Calculated properties

formula & symmetry & theory & result & experiment \\
\hline
C15 W$_{2}$Zr & - & DFT-r2SCAN & unscreened plasma frequency 4.60 eV; √⟨v_F²⟩ 6.23 ×10⁵ m/s; ρ·λ 15.7 ×10⁻¹⁶ Ω m² & - \\
Ti3TaGe2C2 & P3m1 & DFT-r2SCAN & bulk modulus B 181 GPa & - \\
orthorhombic LaAsTe & Pnma, No. 62 & r2SCAN+rVV10 & electron DOS mass m$_{de}$ 0.37 m0; CB effective density of states at 300 K 5.7e+18 cm^-3; energy offset of the second conduction band from the first 0.00 eV; valence-band hole effective mass 0.41 m0; hole density-of-states effective mass 1.0 m0; N$_{v}$ at 300 K 2.6e+19 cm^-3 & - \\
rhombohedral CoTl$_{3}$Na$_{3}$O$_{8}$ & R-3m, No. 166 & DFT-r2SCAN & energy above the hull (EAH) 56 meV/atom; energy of cohesion 3.62 eV per atom; D$_{calc}$ 7.18 g cm⁻³; E$_{form}$ (SOC) -1.140 eV per atom & - \\
SrPd2Bi2 & P4/nmm & DFT-HSE06 & calculated bandgap 0.00 eV & band gap 0 eV (CaBe2Ge2 type, a metal, no gap) \\
monoclinic TiZrZn$_{4}$O$_{8}$ & C2/m, No. 12 & DFT-r2SCAN & elastic tensor component C$_{11}$ 265 GPa; elastic tensor component C$_{12}$ 126 GPa; elastic tensor component C$_{13}$ 121 GPa; elastic tensor component C$_{22}$ 244 GPa; elastic tensor component C$_{23}$ 109 GPa; elastic tensor component C$_{33}$ 302 GPa & - \\
KHg2InF8 & P-1 & DFT-r2SCAN & electron DOS mass m$_{de}$ 0.55 m0; CB effective density of states at 300 K 1e+19 cm^-3; energy offset of the second conduction band from the first 2.25 eV; valence-band hole effective mass 5.4 m0; hole density-of-states effective mass 6.7 m0; N$_{v}$ at 300 K 4.4e+20 cm^-3 & - \\
triclinic AgIBr$_{5}$ & P-1, No. 2 & r2SCAN+rVV10 & mean Bader charge on silver atoms 0.64 e; mean Bader charge on iodine atoms 0.81 e; mean Bader charge on bromine atoms -0.29 e & - \\